Simulation summary

Formula; Space group; Case; Theory; Remark; Substitution energy [eV]
ordered SnS1.25Se0.75; R3m, no. 160; Nb incorporated on the Sn sublattice (next to 3 S and 3 Se), site fraction 1/8; MACE-MPA-0 (machine-learned potential); -; -1.30
CsKHCl; P4mm, no. 99; Br incorporated on the Cl sublattice, site fraction 1/8; GGA-PBEsol; -; 0.30
trigonal Se; P3121; I substituting for Se, 1 in 27; PBEsol+D3; doubtful: it includes the strain energy of another functional's geometry; 0.57
ordered W0.5Mo0.5Te2; P-6m2, no. 187; Fe incorporated on the W sublattice, site fraction 1/4; GGA-PBEsol; doubtful: it includes the strain energy of another functional's geometry; 1.04
ordered Cd0.5Zn0.5Se0.5Te0.5; R3m, no. 160; Ag incorporated on the Zn sublattice, site fraction 1/7; r²SCAN; -; 1.69
ordered In0.625Ga0.25Al0.125Sb; Amm2, no. 38; Mg incorporated on the Ga sublattice, site fraction 1/4; GGA-PBE; -; 0.08
ordered Hf0.5Zr0.5GeO4; I-4, no. 82; Ga incorporated on the Ge sublattice (site 2 of 2), site fraction 1/4; GGA-PBEsol; -; 1.62
ordered In0.75Ga0.25Sb0.25P0.75; R3m, no. 160; Cd incorporated on the Ga sublattice, site fraction 1/4; GGA-PBEsol; doubtful: it includes the strain energy of another functional's geometry; 0.77
HfSn2S5Se; P3m1, no. 156; P incorporated on the Se sublattice, site fraction 1/4; PET-OMat-S+D3(BJ) (machine-learned potential); -; 1.67
SnSi2Ge3; P3m1, no. 156; In incorporated on the Si sublattice (site 2 of 2), site fraction 1/8; PW91; doubtful: it includes the strain energy of another functional's geometry; 0.30
CdI2 (cadmium iodide); -; Tl incorporated on the Cd sublattice in a sheet, site fraction 1/12; PET-OMat-S (machine-learned potential); -; 0.65
W3MoS4Se4; Pmm2; Sb substituting for Se (site 1 of 2), 1 in 8; rev-vdW-DF2; -; 2.16
rocksalt chromium nitride; -; W incorporated on the Cr sublattice, site fraction 1/16; GGA-PBEsol; not the ground state; 0.29
AgSn2; Fm-3m; Ga substituting for Sn, 1 in 16; r²SCAN; -; 0.06
ordered W0.75Mo0.25S2; P-6m2, no. 187; P incorporated on the S sublattice (site 2 of 4), site fraction 1/24; MACE-MPA-0+D3(BJ) (machine-learned potential); -; 1.56
SnGeSiN4; P21/m, no. 11; Sb incorporated on the Sn sublattice, site fraction 1/4; GGA-PBE; -; 1.92
GeSiO4; C2; Cl substituting for O (site 5 of 5), 1 in 24; r2SCAN+rVV10; doubtful: it includes the strain energy of another functional's geometry; 5.65
TaWSSe3; P3m1, no. 156; P incorporated on the S sublattice, site fraction 1/4; DFT-LDA; doubtful: it includes the strain energy of another functional's geometry; 2.03
HfZrAs3Se; Cmm2; Si substituting for As (5-fold site), under +3% of biaxial strain in the (110) plane (on the ordered crystal's own axes), 1 in 12; DFT-LDA; -; 1.40
ordered Sn0.2Si0.8C; R3m, no. 160; Al incorporated on the Si sublattice (site 4 of 4), site fraction 1/16; PET-OMat-S (machine-learned potential); -; 0.96
ordered Ge0.125Si0.875; R3m, no. 160; In incorporated on the Si sublattice (site 1 of 7), site fraction 1/28; RPBE; doubtful: it includes the strain energy of another functional's geometry; 1.18
TaSiC2; P3m1, no. 156; In incorporated on the Ta sublattice, site fraction 1/9; r²SCAN; -; 1.24
Mn6Ni16P7; Fm-3m, no. 225; Cl incorporated on the P sublattice (site 1 of 2), site fraction 1/7; GGA-PBEsol; -; 4.04
Cu (copper); -; substitutional Ag, site fraction 1/27; rVV10; doubtful: it includes the strain energy of another functional's geometry; 0.57